r²SCAN run on monoclinic Eu3(BO3)2 in C2/c, monoclinic finished: incompressibility = 87 GPa
r2SCAN+U run on triclinic Ti5W4O12(PO4)7 in P1, triclinic finished: incompressibility = 61 GPa
r²SCAN run on tetragonal AcNiC2 in P41, tetragonal finished: incompressibility = 125 GPa
r2SCAN+rVV10 run on trigonal SrBi2O6 in P-31m, trigonal finished: incompressibility = 86 GPa
r²SCAN run on alpha-HfNBr finished: incompressibility = 33 GPa
r²SCAN run on tetragonal Ac2CoO4 in I4/mmm, tetragonal finished: incompressibility = 125 GPa
r2SCAN+rVV10 run on cubic Sc2O3 in Ia-3 finished: incompressibility = 186 GPa [expt.: bulk modulus = 154 GPa]
r²SCAN run on Ni2Te3 in R-3c finished: incompressibility = 83 GPa
r2SCAN+U run on tetragonal Ag8Ru8O27 in P-4m2, tetragonal finished: incompressibility = 149 GPa
r²SCAN run on tetragonal Nb3Cu2Pb2 in I4/mmm, tetragonal finished: incompressibility = 58 GPa
r2SCAN+rVV10 run on monoclinic CuGaGe2P4 in Pc, monoclinic finished: incompressibility = 93 GPa
r2SCAN+rVV10 run on cubic MgIrAl2 in Fm-3m, cubic finished: incompressibility = 154 GPa
r2SCAN+U run on 3R-CuRhO2 finished: incompressibility = 180 GPa
r²SCAN run on Sc12AlSe16 in I-43m finished: incompressibility = 70 GPa
r2SCAN+rVV10 run on monoclinic HgPdO2 in C2/m, monoclinic finished: incompressibility = 83 GPa
r²SCAN run on triclinic Mg2S2Cl3 in P-1, triclinic finished: incompressibility = 19 GPa
r2SCAN+rVV10 run on tetragonal Cu2InBS4 in I-4, tetragonal finished: incompressibility = 96 GPa
GGA-PBEsol run on tetragonal La3BN3 in P4/mmm, tetragonal finished: incompressibility = 127 GPa
r2SCAN+rVV10 run on trigonal Mg3Nb6O11 in P-3m1, trigonal finished: incompressibility = 201 GPa
r²SCAN run on Co16Al15B in Fm-3m finished: incompressibility = 184 GPa
r2SCAN+rVV10 run on trigonal TlBa6Ru4NbO18 in P-3m1, trigonal finished: incompressibility = 77 GPa
r²SCAN run on tetragonal LiSr2Co8Al6Si2 in P4/mmm, tetragonal finished: incompressibility = 54 GPa
r²SCAN run on rhombohedral TaNb2AuC2S in R3m, rhombohedral finished: incompressibility = 192 GPa
r²SCAN run on tetragonal Ti2CuHg in P4/nmm, tetragonal finished: incompressibility = 121 GPa
GGA-PBEsol run on tetragonal BaLaPd4GeSi3 in P4/nmm, tetragonal finished: incompressibility = 76 GPa
r2SCAN+rVV10 run on orthorhombic KRh2Sb2 in Pnma, orthorhombic finished: incompressibility = 82 GPa
r2SCAN+rVV10 run on TlCu3S2 in C2/m finished: incompressibility = 58 GPa
r²SCAN run on monoclinic Ba3Ru8O24 in P2/m, monoclinic finished: incompressibility = 73 GPa
r²SCAN run on tetragonal CaCo2Si2 in I4/mmm, tetragonal finished: incompressibility = 120 GPa
r²SCAN run on Co3Pt in P2/c finished: incompressibility = 220 GPa
r2SCAN+rVV10 run on Ba3(O2)7 in C2/m finished: incompressibility = 42 GPa
r²SCAN run on tetragonal Na3NbO4 in P4122, tetragonal finished: incompressibility = 77 GPa